r²SCAN+rVV10//rev-vdW-DF2 run on the reaction 31 Ni(tmeda)Cl2(g) + 12 SiCl4(g) + 55 H2(g) → Ni31Si12(s) + 31 tmeda(g) + 110 HCl(g), tmeda: tetramethylethylenediamine (remark: this method missed its lab check, putting depositions too far uphill) finished: electronic contribution to the reaction energy = 61.20 eV, ΔG at 200 °C with each gas at 1 bar = 20.57 eV, ΔG at 300 °C with each gas at 1 bar = 12.73 eV, ΔG at 400 °C with each gas at 1 bar = 4.96 eV
PBE0-D3(BJ)//ωB97X-D3(BJ) run on dissociative electron attachment to gas-phase WCl5(NCO) forming NCO⁻ and WCl5 (remark: not checked against measurements) finished: reaction threshold energy from thermochemistry at 0 K = -0.71 eV